GGA-PBEsol run on In3Sn2 (space group P-3m1, No. 164) finished: density of states within about 0.2 eV of the Fermi level = 0.492 states/eV per atom